First-principles data

formula; symmetry; system; theory; remark; density of states within about 0.2 eV of the Fermi level [states/eV per atom]
RhCu5; -; (010)-cut slab, ~7 Å thick; HSE12s; -; 0.255
LaPt2Zn4; #136; (001) surface plane, 10.5 Å thick; r²SCAN+SOC; doubtful; 0.480